Computed values

Calculations on Sn4Ge7Si (P3m1) (-3% biaxial strain in the (0001) plane) with DFT-PBEsol (remark: without LO-TO splitting) yield a highest phonon wavenumber at q = 0 (without LO–TO splitting) of 362 1/cm.

Calculations on NaLa2TaO6 (P2_1/c) (+2.25% shear strain between [010] and [100]) with BEEF-vdW yield a strain energy Es of 1.156 meV/atom and a shear component of the stress tensor of 1.141 GPa.

Calculations on Rb2K2BeAs2 (R-3m) with DFT-PBEsol yield a calculated band gap of 0.75 eV.

With r2SCAN+D3(BJ), we obtain for InSbSe3 (Cmc2_1) a cell parameter a of 3.951 Å, a lattice constant b of 19.79 Å, a c lattice constant of 6.823 Å, a mass per unit volume of 5.894 g/cm3 and a mean NN distance of 2.718 Å. Measurements on InSbSe3 (α, orthorhombic) find a density of 6.07 g/cm³.

Calculations on MgNb2Ir3 (P4/mmm) with AM05 yield an electronic density of states near the Fermi level (within about 0.2 eV) of 0.788 states/eV per atom.

Calculations on BeMgGeTe4 (I-4) with DFT-HSE06 yield a calculated band gap of 1.26 eV.

Calculations on InGa3NP2As (Pmm2) (+3% biaxial strain in the (001) plane, other dimensions held) with DFT-HSE06 yield a calculated direct band gap of 0.553 eV.

With DFT-HSE06, we obtain for LaYPt2 (Amm2) a lowest zone-center optical phonon frequency (negative if imaginary) of 66.87 1/cm.

With DFT-PBEsol, we obtain for ordered In0.4Al0.6P0.6As0.4 (R3m) (remark: doubtful: two programs disagree under PBEsol) a lattice thermal conductivity κL along c at 300 K of 9.116 W/(m·K).

With r2SCAN+D3(BJ), we obtain for HfTe2S (P2_1/m) an electronic density of states near the Fermi level (within about 0.2 eV) of 0.214 states/eV per atom.

With rVV10, we obtain for BiSb3S4Te2 (Cm) an E_f of -0.33 eV/atom.

With DFT-PBEsol, we obtain for FeZnSn2O6 (R3) a lowest zone-center optical phonon frequency (negative if imaginary) of 112.0 1/cm.

Calculations on ordered Ge0.25Si0.75 (Cmcm) with DFT-HSE06 yield a calculated direct band gap of 1.198 eV.

Calculations on Mg2Y3Hf (P4/mmm) with r2SCAN+rVV10 yield an electronic density of states near the Fermi level (within about 0.2 eV) of 0.793 states/eV per atom.

Calculations on NaLi2LaSb2 (P-3m1) with PET-OMat-S (machine-learned potential) yield a V/N of 24.8 A^3/atom.

With DFT-PBEsol, we obtain for CoB (Pnma) (+1.5% biaxial strain in the (010) plane) an electronic density of states near the Fermi level (within about 0.2 eV) of 0.235 states/eV per atom, a strain energy Es of 5.344 meV/atom and a half-trace of the in-plane stress tensor (compression negative) of 7.261 GPa.

With DFT-PBEsol, we obtain for DyTi2Co2 (I4/mmm) an E_f of -0.28 eV/atom.

Calculations on WMnRuAl (F-43m) with MACE-MPA-0 (machine-learned potential) yield a bulk modulus of 248 GPa.

Calculations on ScGaAlN3 (I4mm) (at 10 GPa) with DD-PBE0 yield a calculated band gap of 1.43 eV.

Calculations on Hg3Se2S (Cm) with Stillinger-Weber (force field) yield a frequency of the highest optical mode at Γ in the computed cell of 336.5 1/cm.

With TM, we obtain for In2HfBr2I4 (C2/m) an E_f of -1.02 eV/atom.

Calculations on ordered In0.25Al0.75As0.25P0.75 (Amm2) with DFT-PBEsol (remark: without LO-TO splitting) yield a highest phonon wavenumber at q = 0 (without LO–TO splitting) of 414 1/cm.

With MS0, we obtain for Ir2PdCd3 (Cmmm) a calculated band gap of 0.00 eV.

Calculations on Ni3Sn4 (C2/m) (+2.4% shear strain between [010] and [100]) with DFT-r2SCAN yield a lowest zone-center optical phonon frequency (negative if imaginary) of 96.68 1/cm.

Calculations on RePd2 (Cmcm) (on the lattice of ReNi2) with DFT-r2SCAN (remark: without LO-TO splitting) yield a highest phonon wavenumber at q = 0 (without LO–TO splitting) of 367 1/cm.

Calculations on ordered GaAl0.5In0.5NAs (Pm) with DFT-r2SCAN yield a mass per unit volume of 5.555 g/cm3, a mean NN distance of 2.081 Å, a cell parameter a of 5.113 Å, a lattice constant b of 3.641 Å, a c lattice constant of 7.373 Å and a β angle of the conventional unit cell of 91.28 deg.

Calculations on Tl2At3 (I4_1/amd) with PET-MAD-S 1.6 (machine-learned potential) yield a shear modulus (VRH average) of 6.64 GPa, a modulus of elasticity (Hill average) of 18.00 GPa, an elastic stiffness coefficient c11 of 41.67 GPa, an elastic stiffness coefficient c12 of 14.10 GPa, an elastic stiffness coefficient c13 of 12.51 GPa and an elastic stiffness coefficient c33 of 29.25 GPa.

Calculations on Rb2HfCl4Br2 (I4/m) with TASK (remark: doubtful) yield an effective mass of electrons of 2.91 m_0.

Calculations on YInAl2N4 (I-4) with DFT-r2SCAN yield a shear modulus (VRH average) of 63.07 GPa, a modulus of elasticity (Hill average) of 167.4 GPa, an elastic stiffness coefficient c11 of 237.7 GPa, an elastic stiffness coefficient c12 of 129.0 GPa and an elastic stiffness coefficient c13 of 142.8 GPa.

With DFT-HSE06, we obtain for KAg2InCl6 (R-3) a calculated band gap of 3.89 eV.

With TM, we obtain for TiCuAl6 (Fm-3m) an electronic density of states near the Fermi level (within about 0.2 eV) of 0.366 states/eV per atom.

With DFT-r2SCAN, we obtain for MoPt3 (Pmmm) (remark: without LO-TO splitting) a highest phonon wavenumber at q = 0 (without LO–TO splitting) of 193 1/cm.